compound & symmetry & method & result \\
\hline
C$_{16}$H$_{12}$F$_3$NO$_2$ & P$\bar{1}$ & r2SCAN+rVV10 shifted to the HSE06 gap & refractive index at 589 nm in a direction 57° from the a axis 1.77; refractive index at 589 nm in a direction 40° from the a axis 1.81; n(589 nm) at 31° from c 1.95 \\
intermetallic CaCu$_2$Al$_2$ & I4/mmm & r²SCAN & zz component of the Ca electric-field-gradient tensor in its principal axis system 1.48 ×10²¹ V/m²; asymmetry parameter of the electric field gradient at Ca 0.00; size of the Ca NMR quadrupolar coupling C$_Q$ 1.46 MHz; frequency of the uppermost Ca NQR line 0.313 MHz; zz component of the Cu electric-field-gradient tensor in its principal axis system -0.71 ×10²¹ V/m²; asymmetry parameter of the electric field gradient at Cu 0.00 \\